titanium dioxide-II (Pbcn, no. 60), titanium-site bismuth, substituted fraction x = 1/8 by r²SCAN → substitution energy 7.8 eV
CoNi3Si8 (Pm-3m), Ag substituting for Ni, 1 in 6 by GGA-PBE (remark: doubtful: it includes the strain energy of another functional's geometry) → substitution energy 3.5 eV
Cu2WP2Cl2, tungsten-site tantalum in a sheet, substituted fraction x = 1/4 by PW91 (remark: doubtful: it includes the strain energy of another functional's geometry) → substitution energy -1.0 eV
alpha2-Ti3Ga, gallium-site lead, substituted fraction x = 1/6 by r²SCAN → substitution energy 1.1 eV
CaMnSi (P4/nmm, no. 129), silicon-site germanium, substituted fraction x = 1/8 by LDA (remark: doubtful: it includes the strain energy of another functional's geometry) → substitution energy 0.1 eV
HfO2 (P42/nmc), Y substituting for Hf, 1 in 8 by MACE-MPA-0 (machine-learned potential) → substitution energy 2.0 eV
SrCu4As2 (R-3m, no. 166), arsenic-site selenium, substituted fraction x = 1/8 by optB88-vdW (remark: doubtful: it includes the strain energy of another functional's geometry) → substitution energy -0.2 eV
GaAl3As3Bi (R3m, no. 160), gallium-site tin, substituted fraction x = 1/4 by r²SCAN → substitution energy 1.4 eV
carbon (Fmmm, no. 69), substitutional nitrogen, substituted fraction x = 1/64 by rVV10 (remark: doubtful) → substitution energy 0.8 eV
LaYO3 (P-3m1), Cl substituting for O (next to 4 Y), 1 in 18 by r2SCAN+D3(BJ)-ATM (remark: doubtful: it includes the strain energy of another functional's geometry) → substitution energy 5.0 eV
zinc-blende GaAs (F-43m), Pb substituting for Ga, 1 in 16 by r²SCAN (remark: doubtful: it includes the strain energy of another functional's geometry) → substitution energy 2.0 eV
In4GaAs5 (Cm, no. 8), arsenic-site germanium (site 1 of 5), substituted fraction x = 1/15 by GGA-PBEsol (remark: doubtful) → substitution energy 1.1 eV
GeSi2C2Sn (I-4m2, no. 119), germanium-site gallium, substituted fraction x = 1/5 by rSCAN (remark: doubtful: it includes the strain energy of another functional's geometry) → substitution energy 0.4 eV
cubic gallium phosphide, phosphorus-site sulfur, substituted fraction x = 1/16 by GGA-PBEsol → substitution energy 0.6 eV
CuNbO3 (R-3c, no. 167), niobium-site titanium, substituted fraction x = 1/8 by PW91 (remark: doubtful: it includes the strain energy of another functional's geometry) → substitution energy -0.5 eV
GeSb2Se2Te2 (R3m), Ga substituting for Ge, 1 in 4 by rev-vdW-DF2 → substitution energy -0.1 eV